Computed values

## Al$_2$NiHf$_3$C (Fd$\bar{3}$m, cubic)
r²SCAN results
remark: metallic, and in good metals electrons carry most of the heat
K/G: 1.40
speed of longitudinal sound waves: 5.63 km/s
S-wave velocity V$_S$: 3.41 km/s
average sound speed v$_{avg}$: 3.76 km/s
Debye temp.: 451 K
minimal lattice thermal conductivity (k$_{min}$): 1.1 W/(m·K)

## OsPuMg$_2$O$_8$ (Cmmm, orthorhombic)
r²SCAN results
nearest-neighbour bond length d(Os–O): 1.82 Å
nearest-neighbour bond length d(Pu–O): 1.94 Å
nearest-neighbour bond length d(Mg–O): 2.04 Å

## Mg5VO6 (C2/m)
GW (G0W0@r2SCAN) results
computed band gap: 3.86 eV

## CaSr$_2$Li$_4$Sb$_4$ (Immm, orthorhombic)
r²SCAN results
E$_f$: -1.02 eV atom⁻¹